First-principles data

At the r²SCAN+U level, α-MnMoO4 shows an overpotential for water oxidation to O₂ of 0.87 V, a Gibbs free energy change for converting adsorbed OH to adsorbed O of 2.10 eV, an OH* binding free energy ΔG_OH of 1.38 eV and an abs(ΔG_O* − ΔG_OH* − 1.6 eV) of 0.50 eV.
At the r²SCAN+U level, double perovskite Ba2CoMoO6 shows an overpotential for water oxidation to O₂ of 0.53 V, a Gibbs free energy change for converting adsorbed OH to adsorbed O of 1.66 eV, an OH* binding free energy ΔG_OH of 0.05 eV and an abs(ΔG_O* − ΔG_OH* − 1.6 eV) of 0.06 eV.
According to r²SCAN+U, Ba6CaNi2O18W3 (P-3m1) (face: (0 0 1)) has an overpotential for water oxidation to O₂ of 0.69 V, a Gibbs free energy change for converting adsorbed OH to adsorbed O of 1.92 eV and an OH* binding free energy ΔG_OH of 1.00 eV.
At the r²SCAN+U level, chromium tungsten oxide (Cr2WO6) (Pbcn) shows an overpotential for water oxidation to O₂ of 1.17 V, a Gibbs free energy change for converting adsorbed OH to adsorbed O of 1.02 eV and an OH* binding free energy ΔG_OH of 0.54 eV.
At the r²SCAN+U level, iron titanium oxide (FeTiO3) (P-1) shows an overpotential for water oxidation to O₂ of 1.24 V, a Gibbs free energy change for converting adsorbed OH to adsorbed O of 2.47 eV, an OH* binding free energy ΔG_OH of 0.23 eV and an abs(ΔG_O* − ΔG_OH* − 1.6 eV) of 0.87 eV.
According to DFT-r2SCAN, Sr2CaIrO6 (P21/c) has an overpotential for water oxidation to O₂ of 0.48 V, a Gibbs free energy change for converting adsorbed OH to adsorbed O of 1.67 eV, an OH* binding free energy ΔG_OH of -0.06 eV and an abs(ΔG_O* − ΔG_OH* − 1.6 eV) of 0.07 eV.
At the DFT-r2SCAN level, CaCdFeGaO5 (P2_12_12_1) shows an overpotential for water oxidation to O₂ of 0.51 V, a Gibbs free energy change for converting adsorbed OH to adsorbed O of 1.74 eV, an OH* binding free energy ΔG_OH of 0.13 eV and an abs(ΔG_O* − ΔG_OH* − 1.6 eV) of 0.14 eV.
According to DFT-r2SCAN, lanthanum rhodium oxide (La3RhO7) (Cmcm) has an overpotential for water oxidation to O₂ of 0.48 V, a Gibbs free energy change for converting adsorbed OH to adsorbed O of 1.64 eV, an OH* binding free energy ΔG_OH of -0.04 eV and an abs(ΔG_O* − ΔG_OH* − 1.6 eV) of 0.04 eV.
According to r²SCAN+U, B2Fe5O12Rh (P2_1/m) has an overpotential for water oxidation to O₂ of 1.04 V, a Gibbs free energy change for converting adsorbed OH to adsorbed O of 2.27 eV and an OH* binding free energy ΔG_OH of 1.35 eV.
At the r²SCAN+U with 2.7 eV on Mn level, nickel manganese titanium oxide (NiMn2TiO6) (R-3) (u: Mn 2.7) shows an overpotential for water oxidation to O₂ of 0.76 V, a Gibbs free energy change for converting adsorbed OH to adsorbed O of 1.99 eV and an OH* binding free energy ΔG_OH of 1.11 eV.
At the r²SCAN+U level, (VO)2P2O7 (Pbcn) shows an overpotential for water oxidation to O₂ of 1.18 V, a Gibbs free energy change for converting adsorbed OH to adsorbed O of 0.87 eV, an OH* binding free energy ΔG_OH of 0.76 eV and an abs(ΔG_O* − ΔG_OH* − 1.6 eV) of 0.73 eV.
According to r²SCAN+U, cadmium iron rhodium oxide (Cd2Fe3RhO8) (R-3m) has an overpotential for water oxidation to O₂ of 0.75 V, a Gibbs free energy change for converting adsorbed OH to adsorbed O of 1.98 eV and an OH* binding free energy ΔG_OH of 1.10 eV.